Calculated properties

diffusion of the Ti vacancy along the Σ5 (210)[001] symmetric tilt grain boundary in rock-salt TiN | RPBE (remark: not checked against measurements) | defect formation energy at the boundary minus that of the same defect in bulk TiN -0.31 eV